1. a-In-Ga-O (In:Ga = 3:1) containing an Cl_i defect, site with chloride when q = -1, Cl–In bond lengths 2.56 and 2.63 Å, n-type limit with E_F at the CBM, vs. 1/2 Cl₂: DD-PBE0 (remark: a learned potential made the glass; not checked against measurements; one site in one model) E_form, charge state -1 -0.24 eV
2. non-crystalline SiO₂ with 4.1 surface OH groups per square nanometer, dimethylbis(methylcyclopentadienyl)hafnium adsorbed on a full inhibitor layer of (dimethylamino)trimethylsilane (bound by SiMe3(NMe2) + H* → SiC3H9* + C2H7N; 2.8 per nm²), lateral cell area: 1.45 nm²: transition-state theory on HSE06-D3(BJ)//r2SCAN+rVV10 (remark: not checked against measurements; one patch of a glass that a learned potential made; the slab has a lower form; with estimated vibrations) log10[k_des,mol (s⁻¹)] at 150 °C 11.1, log10[k_des,mol (s⁻¹)] at 250 °C 12.5
3. atomic H adsorbed on Co/Si-terminated CoSi(100) precovered with 3.8 CO per nm², simulation cell of 1.56 nm² in the surface plane: RPBE//rev-vdW-DF2 (remark: the same calculation in rev-vdW-DF2 missed its lab check on clean surfaces; the clean surface's cell may differ in width) change in E_ads with respect to the pristine surface (positive = less strongly bound) 0.07 eV
4. clean C54-TiSi₂(001) slab, P atom (in PH2; bonded to 2 H, and to Si and Ti of the surface) of reacted PH3 (split into PH2 (on Si and Ti) and H (on Si and Ti)), 0.64 nm⁻² coverage: RPBE ΔSCF on r2SCAN+rVV10 geometries (remark: its lab check passed, but had no case like this; the thin slab distorts; the surface is metastable, as it has a lower form; other products may be lower) P 2p3/2 BE (vs. E_F, one-point calibration to experiment) 129.81 eV
5. wet-etch step in which the Si-O bond of the SiGe oxide model SiF₃-OGe(OH)₃ is acid-hydrolyzed with aqueous H₃O⁺, associative pathway, 3 additional explicit waters, etchant concentration 1 mol/L: ωB97M-V/C-PCM//B3LYP-D4 (remark: this method missed its lab check; the change with temperature is unreliable; probably too high, as the hydronium must stay beside the bond) decadic logarithm of the Eyring–Polanyi rate per bond in s⁻¹ at 80 °C with etchant at 1 mol dm⁻³ -0.9, decadic logarithm of the Eyring–Polanyi rate per bond in s⁻¹ at 160 °C with etchant at 1 mol dm⁻³ -0.5
6. gas-phase dissociative ionization e⁻ + Zr(NMe2)(OH)3 → Zr(OH)3 + NMe2⁺ + 2 e⁻: r2SCAN-D4//ωB97X-D3(BJ) (remark: not checked against measurements; a ground state's spin is unsure; the ion is taken intact, though it has a lower isomer) reaction threshold energy from thermochemistry at 0 K 12.07 eV
7. AlN (aluminum nitride), Ge-for-N substitution, net magnetization 0 μB (q = +5), 1 μB (q = +4): DD-r2SCAN (remark: one charge is never the lowest (negative U); an unsure charge correction; the carrier changes its orbital on the way; one vibration describes it poorly; such barriers missed their lab check, and real ones can be far lower) non-radiative electron-capture barrier by Marcus theory, starting from charge state +5 1.32 eV, classical hole-capture energy barrier from the crossing of the configuration-coordinate curves, initial charge +4 0.00 eV, non-radiative hole-capture barrier by Marcus theory, starting from charge state +4 0.00 eV
8. 4H-silicon carbide (P6₃mc, hexagonal), Be-for-Si substitution, Si(h) site, total magnetization 2 μ_B (q = 0) and 1 μ_B (q = -1): DD-r2SCAN (remark: the spin is unsure; such values missed their lab check) vertical luminescence energy for conduction-band electron capture, initial defect charge 0 2.46 eV, E_opt (vertical), hole photoionization to the valence band from charge 0 1.04 eV